tetragonal RhSb2Ti5 (110) surface [I4/mcm]
functional: r²SCAN
work function Φ: 4.1 eV

orthorhombic Pd2PrSi (101) surface [Pnma]
functional: r²SCAN
work function Φ: 2.8 eV